Simulation summary

PBE+U predicts that NiAg₃B₂O₆ (space group P2₁/c) has a net magnetization of 0.17 μB/atom. PBE+U predicts that V₄NiCoO₁₂ (space group C2) has a net magnetization of 0.06 μB/atom. DFT-PBE gives NiPtIrFe (space group P2/m) (remark: not the ground state) a net magnetization of 1.03 μB/atom. PBE+D3(BJ) gives TiBr2 (space group P-3m1) a net magnetization of 0.07 μB/atom.